Computed values

| Crystal | Case | Theory | Remark | Result |
|---|---|---|---|---|
| slab model of the orthorhombic Pbcn ZrO₂ (100) surface (free-standing, 6 cation layers) | +1.5% biaxially strained bare slab, indexed to a 5.0 × 5.6 × 5.2 Å cell | r2SCAN+rVV10 | not checked against measurements; the Pbcn crystal isn't quite a minimum; the k-mesh can miss a band edge | ionization energy averaged over both surfaces 7.58 eV; electron affinity referenced to the mean vacuum level of the two surfaces 2.93 eV; calculated electronic band gap (counting any surface states) 4.7 eV |
| freestanding (010)-oriented monoclinic Hf₀.₅Zr₀.₅O₂ (P21/c) thin film with a thickness of 6 cation layers | interleaved Hf and Zr planes, top and bottom surfaces each with 3 H₂O adsorbed per 27 Å² cell | r2SCAN+rVV10 | not checked against measurements; some molecules are loosely bound and turn easily; sensitive to the arrangement of H; the k-mesh can miss a band edge | IE (higher-E_vac face) 5.86 eV; depth of the valence band maximum below the lower of the two surface vacuum levels 5.79 eV; electron affinity (E_vac − E_C), higher-E_vac face 1.44 eV; electron affinity (E_vac − E_C), lower-E_vac surface 1.37 eV; calculated electronic band gap (counting any surface states) 4.4 eV |
| free-standing (110)-cut membrane of rutile-structured TiO₂ (P42/mnm) comprising 4 cationic layers | 2×1 cell, with 2 × (O replaced by 2 F) on each face per 38 Å² cell | r2SCAN+rVV10 | the same calculation in HSE06 missed its lab check; the k-mesh can miss a band edge | IE from the bulk valence band edge (two-face mean) 8.84 eV |
| unsupported (101̄0) nanosheet of 5 cation layers taken from the wurtzite polymorph of ZnO (P6_3mc) | clean surface | r2SCAN+rVV10 | the same calculation in HSE06 missed its lab check; the k-mesh can miss a band edge | IE from the bulk valence band edge (two-face mean) 6.26 eV |
| a free-standing (100) film of 4 cation layers cut from rutile (P42/mnm) SnO2 | bare | one-shot HSE06 on r2SCAN+rVV10 orbitals and geometries | this method missed its lab check; the k-mesh can miss a band edge | IE from the bulk valence band edge (two-face mean) 9.20 eV |
| substrate-free HfO₂ film 8 cation layers thick, cut parallel to the (101) plane of the tetragonal P42/nmc crystal | indexed using lattice constants 3.6 × 3.6 × 5.2 Å, uncoated, variable-cell relaxation in plane, as-cut area basis | one-shot HSE06 on r2SCAN+rVV10 orbitals and geometries | not checked against measurements; the film left that phase as it relaxed, and what it became depends on the search; the k-mesh can miss a band edge | ionization energy averaged over both surfaces 7.90 eV; electron affinity referenced to the mean vacuum level of the two surfaces 1.91 eV; calculated electronic band gap (counting any surface states) 6.0 eV |
| a free-standing (-111) film of 6 cation layers cut from monoclinic (P21/c) ZrO2 | bare, doped with 1 Al for Zr and 1 interstitial H per 44 Å² cell, dopants in the outermost cation layer | one-shot HSE06 on r2SCAN+rVV10 orbitals and geometries | not checked against measurements; the k-mesh can miss a band edge | ionization potential (IP) at the face nearest the dopants 7.39 eV; far-side ionization potential (IP) 7.60 eV; electron affinity of the surface near the dopants 2.27 eV; E_vac − E_CBM at the far surface 2.48 eV; calculated electronic band gap (counting any surface states) 5.1 eV |
| free-standing fluorite-type CeO₂ (Fm-3m) nanosheet with (100) faces and 6 cation layers | H₂O adsorbed on both faces, 2 per 29 Å² on each | HSE06 on r2SCAN+rVV10 geometries | this method missed its lab check; sensitive to the arrangement of H; the k-mesh can miss a band edge | IE from the bulk valence band edge (two-face mean) 7.00 eV |
| freestanding (001)-oriented monoclinic HfO₂ (P21/c) thin film with a thickness of 6 cation layers | 2×1 cell, bare, doped with 1 La for Hf and 1 interstitial H per 53 Å² cell, dopants in the middle layers | one-shot HSE06 on r2SCAN+rVV10 orbitals and geometries | not checked against measurements; the k-mesh can miss a band edge | IE (higher-E_vac face) 8.19 eV; depth of the valence band maximum below the lower of the two surface vacuum levels 7.97 eV; electron affinity (E_vac − E_C), higher-E_vac face 2.91 eV; electron affinity (E_vac − E_C), lower-E_vac surface 2.68 eV; calculated electronic band gap (counting any surface states) 5.3 eV |
| free-standing (011̄2)-cut membrane of corundum-structured Ga₂O₃ (R3̄c) comprising 3 cationic layers | clean slab, indexed to a 5.0 × 5.0 × 13.4 Å bulk cell | HSE06 on r2SCAN+rVV10 geometries | not checked against measurements; the k-mesh can miss a band edge | IE (higher-E_vac face) 8.46 eV; depth of the valence band maximum below the lower of the two surface vacuum levels 6.96 eV; electron affinity (E_vac − E_C), higher-E_vac face 4.90 eV; electron affinity (E_vac − E_C), lower-E_vac surface 3.40 eV; calculated electronic band gap (counting any surface states) 3.6 eV |
| free-standing (0001)-cut membrane of corundum-structured Al₂O₃ (R3̄c) comprising 8 cationic layers | indexed in a 4.8 × 4.8 × 13.0 Å basis, double-sided H₂O adsorption, 2 per side per 20 Å² cell | r2SCAN+rVV10 | the same calculation in HSE06 missed its lab check; some molecules are loosely bound and turn easily; sensitive to the arrangement of H; the k-mesh can miss a band edge | IE from the bulk valence band edge (two-face mean) 7.37 eV |